Calculated properties

DSH run on ordered Cs1.5K0.5AuP (Pm), neutral V_Au defect, cell size N_atoms = 32 finished: total spin moment per cell = 1 μ_B, maximum spin magnetic moment on a single atom = 0.209 μ_B
DFT (LDA) run on lead scandium tantalate (Pmm2), Cl_O defect (site 3 of 5), dopant: Cl, 8.33% (remark: doubtful) finished: total spin moment per cell = 0.000 μ_B, maximum spin magnetic moment on a single atom = 0.000 μ_B
DFT-PBEsol run on Mg2VNi9 (P4/mmm), Ta substituting for V, 1 in 4 finished: total spin moment per cell = 7.738 μ_B, maximum spin magnetic moment on a single atom = 0.430 μ_B
optPBE-vdW run on Na2SrO2 (P-3m1), neutral V_Sr defect, cell size N_atoms = 45 finished: total spin moment per cell = 2 μ_B, maximum spin magnetic moment on a single atom = 0.180 μ_B
LAK run on tetracalcium trialuminate (I-43m), Hg_Al defect, on 1 of 12 sublattice sites finished: total spin moment per cell = 1 μ_B, maximum spin magnetic moment on a single atom = 0.155 μ_B
DFT-HSE06 run on ordered In0.375Al0.625P0.125As0.875 (Pm), neutral V_In defect (site 2 of 3), cell size N_atoms = 32 (remark: doubtful) finished: total spin moment per cell = 0.500 μ_B, maximum spin magnetic moment on a single atom = 0.311 μ_B
SOGGA run on Mg3Zn3S4Te2 (P3m1), As substituting for S (site 2 of 4), 1 in 12 (remark: doubtful) finished: total spin moment per cell = 0.498 μ_B, maximum spin magnetic moment on a single atom = 0.061 μ_B
DFT-PBEsol run on antiperovskite MgCo3C, Li_Mg defect, on 1 of 8 sublattice sites (remark: doubtful) finished: total spin moment per cell = 8.89 μ_B